First-principles data

Compound & Symmetry & Method & Remark & Result \\
\hline
LiTiF4 & No. 65 & r2SCAN+U & - & mean spins with what they induce (Ti) 1 μB \\
Rb3TbEr2S6 & No. 12 & HSE06 & 4f levels left out & calculated least direct gap 3.63 eV \\
ZrPtSi3 & No. 10 & r2SCAN & - & colour CIELAB (L*) 77; colour CIELAB (a*) 0.00; colour CIELAB (b*) 2; colour CIELAB (C*) 2 \\
LaSc5In6 & No. 71 & r2SCAN & - & reflectance (450 nm) 57 %; reflectance (550 nm) 56 %; reflectance (633 nm) 57 %; reflectance (650 nm) 58 % \\
Ba3AuIn3 & No. 12 & r2SCAN & - & electrons per atom (filled shells, Ba 5p) 6.0; band centre from the Fermi level (filled shells, Ba 5p) -14.12 eV; electrons per atom (filled shells, Au 5d) 9.7; band centre from the Fermi level (filled shells, Au 5d) -4.56 eV; electrons per atom (filled shells, In 5s) 1.5; band centre from the Fermi level (filled shells, In 5s) -5.01 eV \\
Ta3GaC & No. 63 & r2SCAN & - & plasma frequency 3.39 eV; rms Fermi velocity 4.14 ×10⁵ m/s; resistivity times mean free path 19.1 ×10⁻¹⁶ Ω m²; lowest plasma frequency 2.70 eV; highest plasma frequency 3.89 eV; resistivity times mean free path along best axis 15.3 ×10⁻¹⁶ Ω m² \\
Zr4Ti2Ga3N3 & No. 15 & r2SCAN & - & electrons per atom (filled shells, Ga 4p) 2.3; band centre from the Fermi level (filled shells, Ga 4p) -2.74 eV; electrons per atom (filled shells, N 2p) 4.1; band centre from the Fermi level (filled shells, N 2p) -5.42 eV \\
Th2PtP2 & P63/mmc & r2SCAN & - & mean Bader charge (Th) 1.89 e; mean Bader charge (Pt) -1.09 e; mean Bader charge (P) -1.35 e \\
Lu4CoCl5 & No. 12 & r2SCAN+rVV10 & - & nearest neighbours (Lu–Co) 2.50 Å; nearest neighbours (Lu–Cl) 2.67 Å \\
Ba5MgIn4 & No. 123 & r2SCAN & - & mean Bader charge (Ba) 1.08 e; mean Bader charge (Mg) -0.74 e; mean Bader charge (In) -1.17 e \\
C9H11N3O2 & No. 9 & r2SCAN+rVV10 shifted to the HSE06 gap & - & refractive index at 589 nm (nearly perpendicular to the bc plane) 1.55; refractive index at 589 nm (at 5° from c) 1.97; refractive index at 589 nm (along b) 2.00 \\
K3Tb2DyO6 & C2/m & r2SCAN & - & mean electron mass 0.67 m_e \\